## HfZrRe<sub>2</sub>Si<sub>2</sub> in Amm2, no. 38, uniaxial strain ε = -0.75% along [100]
DFT (PBE) results
N(E) within ~0.4 eV of E<sub>F</sub>: 0.256 states/eV per atom
strain energy: 0.717 meV atom⁻¹
uniaxial stress (tension positive): -1.869 GPa

## InC in Fm-3m, no. 225, same cell size and shape as InN
PBEsol+SOC results
N(E) within ~0.2 eV of E<sub>F</sub>: 0.481 states/eV per atom
Fermi velocity averaged over the Fermi surface: 8.172 10⁵ m/s

## zinc tin nitride in P3m1, no. 156
PET-OMAD-S+D3(BJ) (machine-learned potential) results
cell volume per atom: 13 Å³/atom

## MgVPCl in P4/mmm, no. 123, (001) biaxial strain, ε<sub>∥</sub> = -2.25%, ε<sub>⊥</sub> = 0
DFT (PBE) results
mean nearest-neighbour distance: 2.558 Å
shortest Cl nearest-neighbour distance: 2.558 Å
longest Cl bond length in the first coordination shell: 2.575 Å

## W<sub>2</sub>MoO<sub>9</sub> in Cmmm, no. 65, (010) biaxial strain, ε<sub>∥</sub> = +2%, ε<sub>⊥</sub> = 0
DFT (PBE) results
⟨σ<sub>∥</sub>⟩ (tension positive): 8.731 GPa

## FeCo<sub>2</sub>NiB<sub>2</sub> in Fmm2, no. 42, (100) biaxial strain, ε<sub>∥</sub> = -3%, ε<sub>⊥</sub> = 0
WC results
calculated electronic band gap: 0.0 eV

## 2H-molybdenum ditelluride, +2% [11-20] uniaxial strain, lateral dimensions fixed
r²SCAN+rVV10 results
mean nearest-neighbour distance: 2.723 Å
shortest Mo nearest-neighbour distance: 2.723 Å
longest Mo bond length in the first coordination shell: 2.736 Å

## CrCdSTe in P3m1, no. 156, uniaxial strain ε = +1% along [1-100]
PET-OMat-S (machine-learned potential) results
cell volume per atom: 22 Å³/atom